Simulation summary

At the r2SCAN meta-GGA level, cubic AlCr (Fd-3m) shows an average net Bader charge per Cr atom of -0.30 e and an average net Bader charge per Al atom of 0.30 e.
At the r2SCAN meta-GGA level, hexagonal AuRhZn (P6_3/mmc) shows an average net Bader charge per Rh atom of -0.23 e, an average net Bader charge per Au atom of -0.31 e and an average net Bader charge per Zn atom of 0.54 e.
According to r²SCAN+U+rVV10, Al2VCl8 (C2/c) has an average net Bader charge per Al atom of 2.45 e, an average net Bader charge per V atom of 1.45 e and an average net Bader charge per Cl atom of -0.79 e.
At the r²SCAN+rVV10 level, C4H12AlF5N10 (Fdd2) shows an average net Bader charge per Al atom of 2.64 e, an average net Bader charge per C atom of 1.70 e, an average net Bader charge per N atom of -1.14 e, an average net Bader charge per H atom of 0.52 e and an average net Bader charge per F atom of -0.87 e.
According to r2SCAN meta-GGA, hexagonal H3O3Pr has an average net Bader charge per Pr atom of 2.31 e, an average net Bader charge per O atom of -1.31 e and an average net Bader charge per H atom of 0.54 e.
At the r2SCAN meta-GGA level, orthorhombic Co6GaTi5 (Immm) shows an average net Bader charge per Ti atom of 1.35 e, an average net Bader charge per Co atom of -1.10 e and an average net Bader charge per Ga atom of -0.11 e.
According to r2SCAN meta-GGA, orthorhombic F6K2O3Ta2 (Pnma) has an average net Bader charge per K atom of 0.92 e, an average net Bader charge per Ta atom of 3.16 e, an average net Bader charge per O atom of -1.22 e and an average net Bader charge per F atom of -0.75 e.
At the r²SCAN+rVV10 level, monoclinic Br7SSb3 (Cm) shows an average net Bader charge per Sb atom of 1.38 e, an average net Bader charge per S atom of -0.80 e and an average net Bader charge per Br atom of -0.48 e.
According to r2SCAN meta-GGA, LaMn4S8 (R-3m) has an average net Bader charge per La atom of 1.97 e, an average net Bader charge per Mn atom of 1.34 e and an average net Bader charge per S atom of -0.92 e.
At the r2SCAN meta-GGA level, monoclinic P7Y (P2_1/c) shows an average net Bader charge per Y atom of 1.91 e and an average net Bader charge per P atom of -0.27 e.
According to r²SCAN+rVV10, monoclinic BiNaS3Sn (P2_1/m) has an average net Bader charge per Na atom of 0.86 e, an average net Bader charge per Bi atom of 1.33 e, an average net Bader charge per Sn atom of 0.98 e and an average net Bader charge per S atom of -1.06 e.
According to r²SCAN+rVV10, orthorhombic Ce2LiRbSe4 (Cmcm) has an average net Bader charge per Rb atom of 0.81 e, an average net Bader charge per Li atom of 0.87 e, an average net Bader charge per Ce atom of 1.81 e and an average net Bader charge per Se atom of -1.32 e.
According to r2SCAN meta-GGA, triclinic Eu3F2K9O32Si12 (P-1) has an average net Bader charge per K atom of 0.88 e, an average net Bader charge per Eu atom of 2.20 e, an average net Bader charge per Si atom of 3.33 e, an average net Bader charge per O atom of -1.65 e and an average net Bader charge per F atom of -0.88 e.
At the r²SCAN+rVV10 level, rhombohedral Br6HgSrTl2 (R3) shows an average net Bader charge per Tl atom of 0.71 e, an average net Bader charge per Sr atom of 1.58 e, an average net Bader charge per Hg atom of 0.82 e and an average net Bader charge per Br atom of -0.64 e.
At the r2SCAN meta-GGA level, tetragonal F2SeSr2 (I4/mmm) shows an average net Bader charge per Sr atom of 1.62 e, an average net Bader charge per Se atom of -1.51 e and an average net Bader charge per F atom of -0.86 e.
At the r²SCAN+rVV10 level, K3GeTe3 (C2/c) shows an average net Bader charge per K atom of 0.80 e, an average net Bader charge per Ge atom of 0.36 e and an average net Bader charge per Te atom of -0.92 e.